Computed values

Ba5Sb2OSe (P4/mmm, #123) by SevenNet-0 (machine-learned potential) => lowest optical phonon frequency at Γ (imaginary shown as negative) -107.3 cm^-1
Fe6PtPdNi2 (P4mm, #99) by DFT-PBEsol => lowest optical phonon frequency at Γ (imaginary shown as negative) 54.66 cm^-1
SnSi5N8 (F-43m, #216) by SevenNet-0+D3(BJ) (machine-learned potential) => lowest optical phonon frequency at Γ (imaginary shown as negative) 201.3 cm^-1
W3Co2Al3 (P-62m) by PET-OMat-S (machine-learned potential) => lowest optical phonon frequency at Γ (imaginary shown as negative) 91.03 cm^-1
Co3Pd2Ni (Imma, #74) by PET-OMat-S (machine-learned potential) (remark: doubtful: it relaxed to a cell whose proportions differ from the given one's by over 8%) => lowest optical phonon frequency at Γ (imaginary shown as negative) 93.09 cm^-1
Ga5AlAs2Sb4 (C2, #5) by PET-MAD-S 1.6 (machine-learned potential) => lowest optical phonon frequency at Γ (imaginary shown as negative) 63.55 cm^-1
Cd3Zn3SSe5 (P3m1, #156) by DFT-PBEsol => lowest optical phonon frequency at Γ (imaginary shown as negative) 19.14 cm^-1
Ba2PtCu (Amm2) by PET-OMAD-S (machine-learned potential) => lowest optical phonon frequency at Γ (imaginary shown as negative) 63.00 cm^-1